Within r2SCAN, Y2Pt9Ge3 in C2/c is found to have a density of 15.23 g/cm³, an energy above competing phases of 12 meV/atom, a cohesive energy of 5.90 eV/atom and a states at Fermi level of 0.34 per eV per atom. Within r²SCAN+rVV10, Sr3Rh2Sb2 in Pbcm is found to have a shear modulus of 34 GPa and a Young's modulus of 85 GPa.